Relaxed structures from a DFT study of ZrCl adsorbed on Al-terminated D023-ZrAl3(110)

They can include metastable forms and reference structures, such as a clean host or a free molecule. Learned potentials proposed many of the starting structures, and made any amorphous part.

A slab (Al66ClZr19), relaxed in rev-vdW-DF2 with the first 48 atoms held:
86
Lattice="12.1265 0 0 -0.2084 12.1247 0 0 0 25" pbc="T T F"
Al 6.063 0 6
Al 0.993 1.01 6
Al 8.05 2.021 6
Al 2.979 3.031 6
Al 10.036 4.042 6
Al 4.966 5.052 6
Al -0.104 6.062 6
Al 6.952 7.073 6
Al 1.882 8.083 6
Al 8.938 9.094 6
Al 3.869 10.104 6
Al 10.925 11.114 6
Al 3.529 0.505 7.417
Zr 10.662 1.439 7.417
Zr 5.437 2.602 7.417
Al 0.444 3.537 7.417
Al 7.502 4.546 7.417
Zr 2.508 5.481 7.417
Zr 9.41 6.644 7.417
Al 4.416 7.579 7.417
Al 11.474 8.588 7.417
Zr 6.481 9.523 7.417
Zr 1.256 10.685 7.417
Al 8.389 11.62 7.417
Al 6.063 0 8.834
Al 0.993 1.01 8.834
Al 8.05 2.021 8.834
Al 2.979 3.031 8.834
Al 10.036 4.042 8.834
Al 4.966 5.052 8.834
Al -0.104 6.062 8.834
Al 6.952 7.073 8.834
Al 1.882 8.083 8.834
Al 8.938 9.094 8.834
Al 3.869 10.104 8.834
Al 10.925 11.114 8.834
Zr 3.451 0.581 10.25
Al 10.584 1.516 10.25
Al 5.515 2.525 10.25
Zr 0.522 3.46 10.25
Zr 7.423 4.623 10.25
Al 2.43 5.558 10.25
Al 9.488 6.567 10.25
Zr 4.495 7.502 10.25
Zr 11.396 8.665 10.25
Al 6.403 9.599 10.25
Al 1.334 10.608 10.25
Zr 8.467 11.543 10.25
Al 8.053 2.017 11.588
Al 10.041 4.045 11.579
Al -0.102 6.049 11.638
Al 1.896 8.082 11.638
Al 3.865 10.098 11.579
Al 5.859 12.121 11.588
Al 1.005 1.014 11.718
Al 2.963 3.017 11.723
Al 4.98 5.068 11.723
Al 6.949 7.061 11.718
Al 8.945 9.103 11.721
Al 10.915 11.108 11.721
Zr 2.505 5.484 13.046
Al 11.472 8.59 13.023
Zr 10.662 1.431 13.06
Zr 5.447 2.592 13.051
Zr 9.43 6.646 13.084
Zr 6.489 9.523 13.06
Zr 1.254 10.665 13.085
Al 3.455 0.57 13.434
Al 0.484 3.506 13.402
Al 7.434 4.619 13.434
Al 4.448 7.538 13.402
Al 8.472 11.539 13.411
Al 6.071 0.002 14.239
Al 8.047 2.014 14.239
Al 10.023 4.024 14.227
Al 3.886 10.116 14.227
Al 12.015 6.074 14.356
Al 1.871 8.09 14.356
Al 0.981 1.055 14.546
Al 2.961 3.029 14.533
Al 4.968 5.071 14.533
Al 6.909 7.085 14.546
Al 8.946 9.079 14.658
Al 10.94 11.108 14.657
Zr 11.514 8.552 15.801
Cl 11.669 8.399 18.158

A slab (Al66ClZr19), relaxed in rev-vdW-DF2 with the first 48 atoms held:
86
Lattice="12.1265 0 0 -0.2084 12.1247 0 0 0 25" pbc="T T F"
Al 6.063 0 6
Al 0.993 1.01 6
Al 8.05 2.021 6
Al 2.979 3.031 6
Al 10.036 4.042 6
Al 4.966 5.052 6
Al -0.104 6.062 6
Al 6.952 7.073 6
Al 1.882 8.083 6
Al 8.938 9.094 6
Al 3.869 10.104 6
Al 10.925 11.114 6
Al 3.529 0.505 7.417
Zr 10.662 1.439 7.417
Zr 5.437 2.602 7.417
Al 0.444 3.537 7.417
Al 7.502 4.546 7.417
Zr 2.508 5.481 7.417
Zr 9.41 6.644 7.417
Al 4.416 7.579 7.417
Al 11.474 8.588 7.417
Zr 6.481 9.523 7.417
Zr 1.256 10.685 7.417
Al 8.389 11.62 7.417
Al 6.063 0 8.834
Al 0.993 1.01 8.834
Al 8.05 2.021 8.834
Al 2.979 3.031 8.834
Al 10.036 4.042 8.834
Al 4.966 5.052 8.834
Al -0.104 6.062 8.834
Al 6.952 7.073 8.834
Al 1.882 8.083 8.834
Al 8.938 9.094 8.834
Al 3.869 10.104 8.834
Al 10.925 11.114 8.834
Zr 3.451 0.581 10.25
Al 10.584 1.516 10.25
Al 5.515 2.525 10.25
Zr 0.522 3.46 10.25
Zr 7.423 4.623 10.25
Al 2.43 5.558 10.25
Al 9.488 6.567 10.25
Zr 4.495 7.502 10.25
Zr 11.396 8.665 10.25
Al 6.403 9.599 10.25
Al 1.334 10.608 10.25
Zr 8.467 11.543 10.25
Al 8.047 2.014 11.579
Al 10.033 4.033 11.635
Al -0.095 6.065 11.635
Al 1.889 8.085 11.579
Al 3.87 10.108 11.585
Al 5.851 12.123 11.585
Al 1.006 1.025 11.723
Al 2.965 3.018 11.723
Al 4.97 5.06 11.709
Al 6.913 7.058 11.735
Al 8.953 9.133 11.735
Al 10.916 11.111 11.709
Zr 9.418 6.635 12.933
Zr 6.472 9.532 13.048
Zr 10.65 1.444 13.055
Zr 5.45 2.597 13.055
Zr 2.503 5.492 13.055
Zr 1.261 10.672 13.055
Al 3.46 0.572 13.423
Al 0.497 3.485 13.384
Al 7.47 4.606 13.396
Al 4.498 7.508 13.42
Al 11.413 8.617 13.396
Al 8.461 11.539 13.42
Al 8.046 2.002 14.241
Al 1.901 8.087 14.241
Al 3.873 10.101 14.237
Al 5.857 12.12 14.238
Al 10.063 3.989 14.383
Al -0.051 6.036 14.384
Al 0.996 1.032 14.547
Al 2.958 3.027 14.547
Al 4.983 5.054 14.535
Al 10.923 11.097 14.535
Al 6.965 7.074 14.621
Al 8.937 9.08 14.623
Zr 9.58 6.473 15.826
Cl 9.554 6.441 18.195
